Computed values

an adlayer of CO on Al-terminated RuAl(100), 1.07 nm² cell | rev-vdW-DF2 (remark: lies above a mixture of thinner and denser layers in rev-vdW-DF2) | work function Φ at 1.9 nm⁻² 4.05 eV | mean atoms-in-molecules (Bader) net charge per adsorbate at 1.9 per square nanometre -1.49 e
moly disilicide [#139], suspended (101)-oriented film, 0.59 nm in thickness,, atomic layers: 6, termination: Si on Mo (both surfaces), as-cut outer layer spacing: 0.99 Å, adsorbate: F (ordered, top surface), coverage: 7.4 atoms/nm² | r2SCAN (remark: this method missed its lab check on elements' work functions) | work function Φ averaged over both faces 5.02 eV
niobium monophosphide [#109], free-standing [100] nanowire (d = 0.99 nm), 16 atoms per unit cell, composition Nb₈P₈ | RPBE on rescaled r²SCAN geometries (remark: this method missed its lab check on elements' work functions) | work function 4.20 eV
an adlayer of CO on Si-terminated TaSi2(10-12), 1.53 nm² cell | rev-vdW-DF2 | work function Φ at 5.9 nm⁻² 5.51 eV | mean atoms-in-molecules (Bader) net charge per adsorbate at 5.9 per square nanometre -1.06 e | work function Φ at 9.8 nm⁻² 5.67 eV | mean atoms-in-molecules (Bader) net charge per adsorbate at 9.8 per square nanometre -0.51 e | work function Φ at 13.1 nm⁻² 5.72 eV | mean atoms-in-molecules (Bader) net charge per adsorbate at 13.1 per square nanometre -0.58 e